With DFT (r2SCAN), we obtain for HgZn2SSe2 in Pm a cell length a of 7.013 Å, a cell length b of 4.050 Å and a cell parameter along the c axis of 10.02 Å.